Simulation summary

Formula & Space group & Case & Method & Remark & Result \\
\hline
monoclinic HfO$_2$ & P2$_1$/c & Mo$_\text{i}$, net spin moment: 1 μB for charge +3, 2 μB for charge +2, metastable defect configuration for charge +2 & DD-r2SCAN & a lower electronic state was found; such barriers missed their lab check, and real ones can be far lower & electron capture barrier from Marcus theory (initial charge state +3) 0.44 eV \\
α-quartz SiO2 & P3221 & Pd on Si's site, net spin 0 μB at charge -2 and 1 μB at charge -3 & r²SCAN & a lower electronic state was found; an unsure charge correction; one vibration describes it poorly; one charge would lose its carrier to a band; a lower state was found; from an extrapolated curve; such barriers missed their lab check, and real ones can be far lower & electron capture barrier from Marcus theory (initial charge state -2) 0.61 eV; Marcus barrier for hole capture in charge state -3 2.47 eV \\
β-Si$_3$N$_4$ & - & C$_\text{Si}$–H$_\text{i}$ pair, total magnetic moment 0 μB for q = +1 and 1 μB for q = 0 & HSE & one charge is never the lowest (negative U); one vibration describes it poorly; such barriers missed their lab check, and real ones can be far lower & electron capture barrier from Marcus theory (initial charge state +1) 0.67 eV; classical barrier for hole capture at charge state 0 (configuration-coordinate diagram) 1.73 eV; Marcus barrier for hole capture in charge state 0 0.79 eV \\
diamond cubic Si & Fd-3m & In$_\text{Si}$–V$_\text{Si}$ pair, total magnetic moment 1 μB for q = 0 and 2 μB for q = -1 & HISS & it has rearranged away from the named sites; the spin is unsure; such barriers missed their lab check, and real ones can be far lower & electron capture barrier from Marcus theory (initial charge state 0) 2.40 eV; Marcus barrier for hole capture in charge state -1 2.12 eV \\
wurtzite GaN & P63mc & interstitial W, net spin 0 μB at charge +6 and 1 μB at charge +5, in a metastable form at charge +5 & HSE & the same atoms are lower as another defect; an unsure charge correction; such barriers missed their lab check, and real ones can be far lower & electron capture barrier from Marcus theory (initial charge state +6) 1.52 eV; classical barrier for hole capture at charge state +5 (configuration-coordinate diagram) 0.07 eV; Marcus barrier for hole capture in charge state +5 0.06 eV \\
4H-SiC & - & Ir$_\text{i}$, total magnetic moment 0 μB for q = +1 and 1 μB for q = 0 & HISS & such barriers missed their lab check, and real ones can be far lower & Marcus barrier for hole capture in charge state 0 0.71 eV \\
β-Ga$_2$O$_3$ & C2/m & V$_\text{O}$–V$_\text{O}$ pair, on O bonded to 3 Ga at 1.91 Å on average and O bonded to 3 Ga at 1.87 Å on average, magnetization 1 μB per cell at charge +1 and 0 μB per cell at charge 0, not the lowest-energy form at charge 0 & HISS & one charge is never the lowest (negative U); one vibration describes it poorly; the host also self-traps holes; such barriers missed their lab check, and real ones can be far lower & Marcus barrier for hole capture in charge state 0 1.00 eV \\
zincblende SiGe & - & Rh$_\text{Si}$, chemically ordered alloy, total spin moment of 1 μ_B in the 0 charge state and 0 μ_B in the -1 charge state & HISS & the same atoms are lower as another defect; such barriers missed their lab check, and real ones can be far lower & electron capture barrier from Marcus theory (initial charge state 0) 0.05 eV; Marcus barrier for hole capture in charge state -1 0.64 eV \\